Computed values

## PtSnS [#29]
r2SCAN meta-GGA results
remark: doubtful
average electronic part of the relative permittivity: 16.94
zero-frequency electronic refractive index (directional average): 4.115

## ordered Hf0.5Ti1.5SiC3 [#156], -1.5% biaxial strain in the (0001) plane
DFT (PBEsol) results
remark: doubtful
average electronic part of the relative permittivity: 18.06
zero-frequency electronic refractive index (directional average): 4.250

## Al2BP2As [#156]
DFT (PBEsol) results
remark: doubtful
average electronic part of the relative permittivity: 9.790
zero-frequency electronic refractive index (directional average): 3.129

## Mg2SbAsO6 [#63]
r2SCAN+D4 results
average electronic part of the relative permittivity: 3.331
zero-frequency electronic refractive index (directional average): 1.825

## Cs2SrOsO6 [Fm-3m]
DFT-LDA results
remark: doubtful
average electronic part of the relative permittivity: 4.588
zero-frequency electronic refractive index (directional average): 2.142

## SrGeAs2O8 [#12], on the lattice of SrGeP2O8
DFT (PBEsol) results
average electronic part of the relative permittivity: 3.438
zero-frequency electronic refractive index (directional average): 1.854

## BeZn4S5 [#119], +2.4% biaxial strain in the (001) plane
r2SCAN+D3(BJ) results
average electronic part of the relative permittivity: 5.335
zero-frequency electronic refractive index (directional average): 2.310
optical anisotropy Δn (n_e − n_o): -0.026

## Na2TaBiO6 [#146], -1.6% biaxial strain in the (10-10) plane
r2SCAN meta-GGA results
average electronic part of the relative permittivity: 4.994
zero-frequency electronic refractive index (directional average): 2.235

## CdB2ZrS3O3 [#1]
r2SCAN+D3(BJ) results
average electronic part of the relative permittivity: 4.702
zero-frequency electronic refractive index (directional average): 2.168

## Mg2SiGeP3Bi [#1]
HLE16 results
average electronic part of the relative permittivity: 9.171
zero-frequency electronic refractive index (directional average): 3.028

## ordered In0.5Al0.5P0.75As0.25 [#42]
r2SCAN meta-GGA results
average electronic part of the relative permittivity: 8.691
zero-frequency electronic refractive index (directional average): 2.948

## ordered In0.75Ga0.25P [#38]
r2SCAN meta-GGA results
remark: doubtful
average electronic part of the relative permittivity: 9.050
zero-frequency electronic refractive index (directional average): 3.008

## BeInAlTe4 [#82]
r2SCAN meta-GGA results
average electronic part of the relative permittivity: 7.813
zero-frequency electronic refractive index (directional average): 2.795

## Fr2TiCl6 [Fm-3m]
r2SCAN+D3(BJ) results
average electronic part of the relative permittivity: 3.104
zero-frequency electronic refractive index (directional average): 1.762
optical anisotropy Δn (n_e − n_o): 0.000

## ordered Cd0.75Zn0.25S [#215]
DFT-LDA results
remark: doubtful
average electronic part of the relative permittivity: 6.516
zero-frequency electronic refractive index (directional average): 2.553

## Mg2LaTaSe6 [#148]
r2SCAN meta-GGA results
remark: doubtful
average electronic part of the relative permittivity: 10.30
zero-frequency electronic refractive index (directional average): 3.210